Computed values

Task: estimate the DFT (r2SCAN) result for fcc Ir symmetric tilt Σ5 (310)/[001] GB with Cu solute (0.94 nm² per solute atom) (remark: not checked against measurements).
Answer: free-surface segregation energy from a substitutional site in bulk Ir (negative if bound) (solute at its most stable site on either fracture surface) -1.19 eV